V2MoCo (space group P4/mmm) | r²SCAN (remark: metallic, and in good metals electrons carry most of the heat) | K/G 2.14 | speed of sound (longitudinal) 6.61 km/s | speed of sound (transverse waves) 3.55 km/s | average sound velocity 3.96 km/s | T_D 499 K | amorphous limit of the lattice thermal conductivity 1.4 W/(m K)
hexagonal Mg2PtGe (space group P6_3/mmc) | r²SCAN (remark: metallic, and in good metals electrons carry most of the heat) | K/G 1.80 | speed of sound (longitudinal) 4.82 km/s | speed of sound (transverse waves) 2.73 km/s | average sound velocity 3.03 km/s | T_D 347 K | amorphous limit of the lattice thermal conductivity 0.84 W/(m K)
monoclinic Y5SeS5 (space group C2/m) | r²SCAN (remark: metallic, and in good metals electrons carry most of the heat) | K/G 1.68 | speed of sound (longitudinal) 5.64 km/s | speed of sound (transverse waves) 3.25 km/s | average sound velocity 3.61 km/s | T_D 375 K | amorphous limit of the lattice thermal conductivity 0.82 W/(m K)
monoclinic MgVP2O7 (space group P2_1/c) | r2SCAN+U | K/G 1.95 | speed of sound (longitudinal) 7.93 km/s | speed of sound (transverse waves) 4.38 km/s | average sound velocity 4.88 km/s | T_D 648 K | amorphous limit of the lattice thermal conductivity 1.9 W/(m K)
orthorhombic Ba2PtSn3 (space group Pmm2) | r²SCAN (remark: metallic, and in good metals electrons carry most of the heat) | K/G 2.07 | speed of sound (longitudinal) 3.21 km/s | speed of sound (transverse waves) 1.74 km/s | average sound velocity 1.94 km/s | T_D 180 K | amorphous limit of the lattice thermal conductivity 0.36 W/(m K)
orthorhombic ScHfGa4 (space group Immm) | r²SCAN (remark: metallic, and in good metals electrons carry most of the heat) | K/G 1.92 | speed of sound (longitudinal) 4.73 km/s | speed of sound (transverse waves) 2.62 km/s | average sound velocity 2.92 km/s | T_D 337 K | amorphous limit of the lattice thermal conductivity 0.83 W/(m K)
trigonal FeTiRuO6 (space group P-31c) | r2SCAN+U | K/G 1.93 | speed of sound (longitudinal) 7.85 km/s | speed of sound (transverse waves) 4.35 km/s | average sound velocity 4.85 km/s | T_D 661 K | amorphous limit of the lattice thermal conductivity 1.9 W/(m K)
monoclinic C20H15AuN2Sn (space group C2/c) | r2SCAN+rVV10 | K/G 3.03 | speed of sound (longitudinal) 3.14 km/s | speed of sound (transverse waves) 1.50 km/s | average sound velocity 1.69 km/s | T_D 223 K | amorphous limit of the lattice thermal conductivity 0.67 W/(m K)
monoclinic Hf3Zn2Ga4 (space group C2/m) | r²SCAN (remark: metallic, and in good metals electrons carry most of the heat) | K/G 1.58 | speed of sound (longitudinal) 4.74 km/s | speed of sound (transverse waves) 2.77 km/s | average sound velocity 3.08 km/s | T_D 358 K | amorphous limit of the lattice thermal conductivity 0.88 W/(m K)
CaSn5 (space group P6/mmm) | r²SCAN (remark: metallic, and in good metals electrons carry most of the heat) | K/G 4.64 | speed of sound (longitudinal) 3.11 km/s | speed of sound (transverse waves) 1.27 km/s | average sound velocity 1.44 km/s | T_D 142 K | amorphous limit of the lattice thermal conductivity 0.35 W/(m K)
monoclinic Sr4Mn2O7 (space group P2_1/c) | r2SCAN+U | K/G 1.67 | speed of sound (longitudinal) 6.09 km/s | speed of sound (transverse waves) 3.52 km/s | average sound velocity 3.91 km/s | T_D 481 K | amorphous limit of the lattice thermal conductivity 1.2 W/(m K)
hexagonal Zr6FeIn2 (space group P-62m) | r²SCAN (remark: metallic, and in good metals electrons carry most of the heat) | K/G 2.03 | speed of sound (longitudinal) 4.78 km/s | speed of sound (transverse waves) 2.61 km/s | average sound velocity 2.91 km/s | T_D 310 K | amorphous limit of the lattice thermal conductivity 0.71 W/(m K)
rhombohedral Ca2Rh3Si (space group R-3m) | r²SCAN (remark: metallic, and in good metals electrons carry most of the heat) | K/G 2.31 | speed of sound (longitudinal) 5.50 km/s | speed of sound (transverse waves) 2.88 km/s | average sound velocity 3.22 km/s | T_D 373 K | amorphous limit of the lattice thermal conductivity 0.94 W/(m K)
monoclinic Mg5Ag (space group Cm) | r²SCAN (remark: metallic, and in good metals electrons carry most of the heat) | K/G 1.73 | speed of sound (longitudinal) 5.17 km/s | speed of sound (transverse waves) 2.96 km/s | average sound velocity 3.29 km/s | T_D 355 K | amorphous limit of the lattice thermal conductivity 0.81 W/(m K)
tetragonal Ti2Ni2AlSb (space group I-42d) | r²SCAN | K/G 1.67 | speed of sound (longitudinal) 6.37 km/s | speed of sound (transverse waves) 3.68 km/s | average sound velocity 4.08 km/s | T_D 480 K | amorphous limit of the lattice thermal conductivity 1.2 W/(m K)
triclinic tetrasodium silicate (space group P-1) | r²SCAN | K/G 1.85 | speed of sound (longitudinal) 6.44 km/s | speed of sound (transverse waves) 3.61 km/s | average sound velocity 4.02 km/s | T_D 514 K | amorphous limit of the lattice thermal conductivity 1.4 W/(m K)